clean GaN(101̄0), surface N atom (bonded to 3 Ga, and to Mg of the adsorbate; level with the adsorbate-free surface's top heavy atom) beside intact adsorbed MgCp2, coverage 1.01 per nm² / r2SCAN on r2SCAN+rVV10 geometries (remark: partly dissociated, with a bond stretched by over 18%) / N Bader charge (ground state) -1.70 e / Bader charge on core-ionised N, counting the hole's positive charge -1.39 e
cubic BN, (Hᵢ–Mg_{B}) defect complex, charge -2, atom: N with 3 B at 1.46 to 1.52 Å and 1 Mg at 1.85 Å, 1.9 Å from the defect / r2SCAN / net Bader charge on N in the ground state -2.24 e / change in N Bader charge relative to the perfect crystal -0.05 e
β-Si3N4(0001) with 6.0 OH and 6.0 NH per nm², N atom (in C11H24N3Zr; bonded to H, 2 C and Zr) of reacted ZrCp(NMe2)3 (turned into C11H24N3Zr (with H from the slab, on O)), coverage 0.67 per nm² / r2SCAN on r2SCAN+rVV10 geometries (remark: the surface is metastable, as it has a lower form; other products may be lower) / N Bader charge (ground state) -1.20 e / Bader charge on core-ionised N, counting the hole's positive charge -1.21 e / core-hole-induced increase in the adsorbate's Bader electron count (overestimates CT) 0.08